First-principles data

amorphous HfO2 with 6.7 OH per nm², bis(cyclopentadienyl)dimethylhafnium adsorbed on a full inhibitor layer of aniline (bound by aniline + OH* → C6H6N* + H2O; 4.2 per nm²), 1.19 nm² cell, gas at 10 Pa by transition-state theory on rev-vdW-DF2//r2SCAN+rVV10 (remark: not checked against measurements; one patch of a glass that a learned potential made; with estimated vibrations) -> log10 θ<sub>eq</sub> of the intact molecule at 250 °C, neglecting reactions -9.2
a-SiO<sub>2</sub> with an OH site density of 4.1 sites/nm², MoOCl4 adsorbed, 1.45 nm² cell, gas at 10 Pa by transition-state theory on HSE06-D3(BJ)//r2SCAN+rVV10 (remark: not checked against measurements; one patch of a glass that a learned potential made; the slab has a lower form) -> log10 θ<sub>eq</sub> of the intact molecule at 250 °C, neglecting reactions -4.9